Computed values

Formula & Case & Method & Remark & Bond dissociation energy at 0 K [eV] \\
\hline
gas-phase dissociation In(NEtMe)3 → In(NEtMe)2 + NEtMe & - & PBE0-D3(BJ)//ωB97X-D3(BJ) & not checked against measurements & 2.14 \\
MoHCl → MoH + Cl (gas phase) & - & B2GP-PLYP-D3(BJ)//ωB97X-D3(BJ) & not checked against measurements & 3.92 \\
Pt–O$_{2}$CH bond cleavage in gas-phase Pt(O$_{2}$CH) & - & B2GP-PLYP-D3(BJ)//ωB97X-D3(BJ) & not checked against measurements; a ground state's spin is unsure & 3.14 \\
unimolecular gas-phase decomposition of SnCl$_{2}$(CO) to SnCl$_{2}$ + CO & - & PBE0-D3(BJ)//ωB97X-D3(BJ) & not checked against measurements & 0.21 \\
gas-phase dissociation SiH3(iPr-amd) → SiH2(iPr-amd) + H & iPr-amd: N,N'-diisopropylacetamidinato & B2GP-PLYP-D3(BJ)//ωB97X-D3(BJ) & not checked against measurements & 3.67 \\
gas-phase dissociation Mo(NtBu)H → MoH + NtBu & - & PBE0-D3(BJ)//ωB97X-D3(BJ) & not checked against measurements & 3.88 \\
MoOClI → MoOI + Cl (gas phase) & - & r²SCAN-D4//ωB97X-D3(BJ) & not checked against measurements & 4.49 \\
the gas-phase dissociation Ti(NMe2)2(OH) → Ti(NMe2)(OH) + NMe2 & - & PBE0-D3(BJ)//ωB97X-D3(BJ) & not checked against measurements & 3.44 \\